{"compound": "trigonal Ba3MnSb2O6", "space_group": "No. 164", "method": "r2SCAN", "compression modulus [GPa]": 77}
{"compound": "tetragonal intermetallic Mg2NiAg", "space_group": "No. 123", "method": "HSE06", "near-Fermi-level density of states (DOS, window half-width ≈ 0.2 eV) [states/eV per atom]": 0.352, "mean Fermi speed [10⁵ m/s]": 8.694}
{"compound": "triclinic Hg10SSeTe8", "space_group": "No. 1", "system": "neutral tellurium vacancy (VTe) (site 3 of 8), pure-element reservoirs, 40-atom supercell", "method": "r2SCAN", "formation energy [eV]": 1.22}
{"compound": "YZnSbO", "space_group": "P4/nmm", "method": "MACE-MPA-0 (machine-learned potential)", "arithmetic mean of the Voigt and Reuss shear moduli [GPa]": 22.02, "Young's modulus (Voigt–Reuss–Hill average) [GPa]": 60.35, "C11 [GPa]": 123.5, "C12 [GPa]": 64.12, "C13 [GPa]": 56.40, "C33 [GPa]": 101.7}
{"compound": "monoclinic NaOsOCl4", "space_group": "No. 12", "system": "nanosheet, 2 ML", "method": "r²SCAN+D3(BJ)", "computed band gap [eV]": 0.00}
{"compound": "orthorhombic intermetallic Mn4Ga4AlIn3", "space_group": "No. 44", "method": "PBEsol+DMFT", "remark": "not the ground state", "highest long-lived on-site d-electron moment in the paramagnetic (PM) phase [μ_B]": 1.663, "maximum short-time (τ = 0) d-shell moment [μ_B]": 2.490, "ratio of the quasiparticle effective mass to the band mass": 3.718}
{"compound": "rhombohedral SrZrPI (11-20)", "space_group": "No. 160", "system": "6.1 Å slab", "method": "v2-sregTM", "work function φ [eV]": 2.54}
{"compound": "Hf4AuSnN2", "space_group": "P-6m2", "system": "(11-20) surface, 4.8 Å film", "method": "r2SCAN", "surface energy [J/m2]": 1.73}
{"compound": "hexagonal intermetallic Pt2SnBi (11-20)", "space_group": "No. 187", "system": "8.5 Å slab", "method": "HSE06", "computed band gap [eV]": 0.00}
{"compound": "monoclinic zirconium tin selenide (ZrSnSe4)", "space_group": "No. 12", "system": "nanosheet, 1-layer slab", "method": "r²SCAN+D3(BJ)", "energy of cleavage [J/m2]": 0.31}
{"compound": "trigonal intermetallic Fe2CoNi3 (11-20)", "space_group": "No. 164", "system": "4.9 Å slab", "method": "MEAM (force field)", "surface energy [J/m2]": 2.11}
{"compound": "cubic intermetallic LaScNi4", "space_group": "No. 216", "system": "neutral scandium on the lanthanum site (ScLa), pure-element reservoirs, 24-atom supercell", "method": "HSE06", "remark": "doubtful: it includes the strain energy of another functional's geometry", "formation energy [eV]": -0.86}